vdW-DF-cx gives the (112̄0) surface of strontium zincate [No. 166] (d_slab = 3.8 Å) an electron affinity of 1.6 eV.